First-principles data

AlC2N [#25] | revPBE | density of states within about 0.2 eV of the Fermi energy: 0.085 states/eV per atom
Ag2Pb2Ni3O6 [#162] | PBE+U | magnetic moment per atom: 0.0 μB/atom
niobium digermanide (NbGe2) [#70] | MACE-MPA-0 (machine-learned potential) (remark: without LO-TO splitting) | highest Γ-point phonon frequency: 255 1/cm
GaBNP [#187] | rev-vdW-DF2 | formation enthalpy: 1.5 eV per atom
ReMoTe4, 2D slab | DFT (PBE) | work function Φ: 4.3 eV
PbSnAs2 [#160], at 4 GPa | PBE+D3(BJ) | relative volume change: -12.11 %
BaSrHfTiO6 [F-43m] | SevenNet-l3i5 (machine-learned potential) | G_VRH: 93.64 GPa | polycrystalline Young's modulus (Hill): 235.6 GPa | elastic tensor component C11: 296.2 GPa | elastic tensor component C12: 95.33 GPa | elastic tensor component C44: 89.37 GPa
ordered V3Ge0.5Si0.5 [#200] | DFT (PBE) | cell length a: 4.733 Å | ρ: 6.366 g/cm^3 | average nearest-neighbor distance: 2.389 Å | min. V–1NN distance: 2.303 Å | maximum distance from V to its first-shell neighbors: 2.898 Å
TiTa2NbCo8 [#160] | PBE+rVV10L | density of states within about 0.4 eV of the Fermi energy: 1.416 states/eV per atom | spin polarisation in the vicinity of the Fermi level: -5.23 % | maximum site-projected spin moment: 0.201 μ_B
Sn3CdO4 [#8] | DFT (PBE) | calculated lowest direct bandgap: 0.955 eV
ordered Sn0.75Si0.25O2 [#10] | rigid-ion Morse (force field) | mean atomic volume: 11 Å^3/atom
GaAlSeS [P3m1] | MACE-MPA-0+D3(BJ) (machine-learned potential) (remark: without LO-TO splitting) | highest Γ-point phonon frequency: 422 1/cm
Ag6SiMoO8 [#146] | DFT (PBE) (remark: doubtful) | hole conductivity effective mass (directional harmonic mean): 3.863 m_0
ordered Cd0.5Zn0.5O [#156] | RPBE (remark: doubtful: it includes the strain energy of another functional's geometry) | formation enthalpy: -1.0 eV per atom
InGa2Al2As5 [#8], -1% biaxial strain in the (001) plane | DFT (r2SCAN) | cell length a: 13.34 Å | lattice parameter b: 4.028 Å | cell length c: 9.986 Å | ρ: 4.817 g/cm^3 | average nearest-neighbor distance: 2.458 Å | min. Ga–1NN distance: 2.441 Å
Co3Pt [#221] | SevenNet-l3i5 (machine-learned potential) | mean atomic volume: 12 Å^3/atom